Calculated properties

At the the study of a defect (r2SCAN+rVV10, against HSE06's band edges) level, N in an interstitial position (N_{i}) in titanium trisulfide in P21/m shows a defect formation energy (DFE) with EF at the center of the band gap, under defect-favoring growth conditions of 3.36 eV and an interstitial E_f at EF = Eg/2 (elemental chemical potential) of 2.33 eV.
According to the study of doping limits (r2SCAN, against HSE06's band edges), In3 Li2 O8 Sb1 in P4332 has a VBM-referenced Fermi energy at the hole-doping limit of 1.90 eV and an n-type doping limit below the CBM of -0.16 eV.